Hf4TaN4 (I4/m, No. 87) by DFT-r2SCAN -> V/N 12.5 A^3/atom
A15 V3Co, Zn-for-Co substitution (Zn_Co), 1 in 8 by DFT-PBEsol -> density of states within about 0.4 eV of the Fermi energy 1.099 states/eV per atom
ordered Ga0.2Al0.8P0.4Sb0.4As0.2 (C2, No. 5) by MACE-MPA-0 (machine-learned potential) -> E_form -0.34 eV atom⁻¹
orthorhombic AgCNS, Co-for-Ag substitution (Co_Ag), 1 in 8 by DFT-r2SCAN -> cell parameter a 6.833 Å, b lattice parameter 11.13 Å, c-axis length 4.143 Å, avg. dopant–NN distance 1.893 Å, ΔV_atom/V_atom -2.861 %
CaNiSi2 (11-20) surface (P63/mmc, No. 194), 5.8 Å film by HISS (remark: doubtful: it includes the strain energy of another functional's geometry) -> specific surface energy 1.19 J/m2
InAl2As3 (Cc), (010) surface, 6.2 Å film by DFT-PBEsol -> IP 5.20 eV
CsCdTlCl6 (11-20) surface (P312, No. 149), 13.6 Å film by DFT-r2SCAN -> specific surface energy 0.15 J/m2
Au8Ga2Sb (110) surface (C2/m, No. 12), 7.5 Å film by DFT-r2SCAN (remark: doubtful: the cells may differ in a second way, such as a distortion that only some of them made, so their differences needn't come from the stated change) -> E_vac − EF 4.72 eV
Au13Cu2 (P-1, No. 2), Zn-for-Au substitution (Zn_Au) (site 6 of 7), 1 in 26 by r²SCAN+SOC (remark: doubtful: it includes the strain energy of another functional's geometry) -> substitution energy E_sub -0.57 eV
WP4 (C2/c, No. 15) by DFT-r2SCAN -> V/N 16.3 A^3/atom
Pt5NiCu4 (P4/mmm), (110) surface, 5.8 Å film by DFT-HSE06 (remark: doubtful) -> E_vac − EF 5.10 eV
Heusler MnNi2Sb (Fm-3m), neutral Sb vacancy, 32-atom cell by DFT-PBEsol -> density of states within about 0.4 eV of the Fermi energy 0.633 states/eV per atom, spin polarisation in the vicinity of the Fermi level -14.19 %, highest spin magnetic moment among all atomic sites 3.671 μB
Mg4Y3Cu2, (001)-oriented slab, about 8 Å thick (on the ordered crystal's own axes) by BEEF-vdW -> density of states within about 0.2 eV of the Fermi energy 0.821 states/eV per atom
Nb15In (Pm-3m), neutral Nb vacancy (site 2 of 4), 32-atom cell, Nb-rich by SOGGA (remark: doubtful: it includes the strain energy of another functional's geometry) -> defect formation enthalpy ΔHf 3.07 eV
FeAsSe (010) surface (P21/c, No. 14), 5.8 Å film by DFT (LDA) -> IP 4.81 eV
TaMo4S6Se4 (Cm, No. 8), P-for-Se substitution (P_Se) (site 2 of 4), 1 in 8 by r²SCAN+D3(BJ) -> cell parameter a 12.39 Å, b lattice parameter 3.266 Å, c-axis length 14.66 Å, mean distance between the dopant and its 3 nearest neighbours 2.401 Å, ΔV_atom/V_atom -1.192 %
Pb2SnSe2Te (P3m1, No. 156), Cu-for-Sn substitution (Cu_Sn), 1 in 4 by TM (remark: doubtful: it includes the strain energy of another functional's geometry) -> substitution energy E_sub 1.32 eV
LuPd4 (I4/m, No. 87) by DFT-PBEsol -> V/N 16.0 A^3/atom
Ca5Mg (110) surface (P4/mmm, No. 123), 11.1 Å film by DFT-HSE06 -> calculated band gap 0.00 eV
VAu3 (P63/mmc, No. 194) by DFT (LDA) (remark: not the ground state) -> density of states within about 0.2 eV of the Fermi energy 1.081 states/eV per atom, spin polarisation in the vicinity of the Fermi level 49.63 %, highest spin magnetic moment among all atomic sites 1.876 μB
PbO (Pnma, No. 62), 2D slab, 4 layers by rev-vdW-DF2 (remark: doubtful) -> CBM effective mass 0.26 m_0
CoCu (10-11) surface (R-3m, No. 166), 8.5 Å film by HISS -> calculated band gap 0.00 eV
Hf2AlSi2 (100) surface (Immm, No. 71), 7.7 Å film by DFT-HSE06 -> density of states within about 0.2 eV of the Fermi energy 0.374 states/eV per atom
CrPt5 (Cmmm, No. 65) by PET-OMat-S (machine-learned potential) (remark: without LO-TO splitting) -> top zone-centre optical mode 200 cm^-1